Simulation summary

Compound	Method	Remark	Result
Pb(001) on MoSi-ended Mo3Si(001) (A15 structure)	r2SCAN+rVV10	-	work of separation 1.63 J/m²; work of adhesion (at most twice the metal's surface energy) 0.93 J/m²; contact angle 0 degrees; spacing 2.38 Å
RuAl(110) bonded to rhombohedral oxyfluoride-type YOF(0001)	r2SCAN+rVV10	this method failed a lab check: a work of adhesion's change between two substrates	work of separation 0.48 J/m²; work of adhesion (at most twice the metal's surface energy) 0.48 J/m²; contact angle 145 degrees